Calculated properties

We ran r2SCAN+rVV10 on TiCu2Fr2S4 (P42/mcm) and found that its electric field gradient (EFG) V_zz at titanium nuclei is 1.63 ×10²¹ V/m², its η of the EFG at Ti is 0.00, its size of the Ti NMR quadrupolar coupling C_Q is 9.71 MHz, its frequency of the uppermost Ti NQR line is 2.08 MHz, its electric field gradient (EFG) V_zz at sulfur nuclei is 5.07 ×10²¹ V/m² and its η of the EFG at S is 0.50.
We ran DFT-r2SCAN on Zn3PdTi8 (P4/mmm) and found that its electric field gradient (EFG) V_zz at palladium nuclei is -7.76 ×10²¹ V/m², its η of the EFG at Pd is 0.00, its size of the Pd NMR quadrupolar coupling C_Q is 124 MHz and its frequency of the uppermost Pd NQR line is 37.1 MHz.